DFT results

When TaTe4(100) on Ti4O5(001) is calculated with r2SCAN+rVV10, the work of separation W_sep is 1.05 J/m2, the shortest interatomic distance across the interface is 2.77 Å and the contact potential difference Φ(film) − Φ(substrate) is 2.77 eV.
When RbGeI3(110) with a KI(100) overlayer is calculated with r2SCAN+rVV10 with HSE06 band edges, the valence band discontinuity ΔE_v (positive if higher in the film) is -1.47 eV and the conduction band discontinuity ΔE_c (positive if higher in the film) is 2.88 eV.
When the junction between K0.5Ag0.5TaO3 and LaAl0.5In0.5O3 (substrate: PbHf0.75Ti0.25O3(001)) is calculated with a dielectric-dependent hybrid + SOC, the valence band discontinuity ΔE_v (positive if higher in the first layer) is 0.307 eV, the calculated band gap of the first layer is 3.520 eV and the calculated band gap of the second layer is 5.924 eV.
We ran r2SCAN+rVV10 on AlGaN2(010) on Rh(100) (remark: this method missed its lab check) and found that its static dielectric constant ε_⊥ of the film perpendicular to its plane is 8.77.
When largely disordered La3Lu on amorphous ZrO2 with 4.5 O/nm² between them is calculated with DFT-r2SCAN (remark: a learned potential made the glass), the vacuum work function of the electrode cleaved from the insulator is 2.870 eV.
When the AlP(001)/RhSi interface is calculated with DFT-r2SCAN, the interfacial energy per unit area (γ_int) is 1.40 J/m2.
We ran r2SCAN+rVV10 with HSE06 band edges on Cmcm CaTi2O4(001) on Pca21 HfO2(110) (remark: this method failed a lab check: a barrier's change between two metals on one substrate) and found that its n-SBH is 1.39 eV and its p-SBH is 4.65 eV.
When a film of Au(111) on olivine-type Mg2SiO4(100) is calculated with r2SCAN+rVV10 (remark: this method failed a lab check: a work of adhesion's change between two substrates), the work of separation W_sep is 0.75 J/m2, the adhesion work (no more than twice the surface energy of the metal) is 0.75 J/m2 and the angle of contact is 113 degrees.
We ran r2SCAN with hybrid band edges on the Lu0.6Hf0.4O1.7–GaN interface (remark: a learned potential made the glass) and found that its hole tunneling barrier is 1.199 eV.
We ran DFT-r2SCAN on the AlN(0001)/Os interface and found that its interfacial energy per unit area (γ_int) is 3.35 J/m2.
We ran r2SCAN+rVV10 on a film of Pt(111) on Ti-terminated 211 MAX-type Ti2AlC(0001) and found that its interlayer distance at the interface is 2.22 Å.
We ran r2SCAN+rVV10 with HSE06 band edges on PtTeS on WTeS (remark: this method failed a lab check: barrier for holes) and found that its valence band discontinuity ΔE_v (positive if higher in the bottom layer) is 0.348 eV.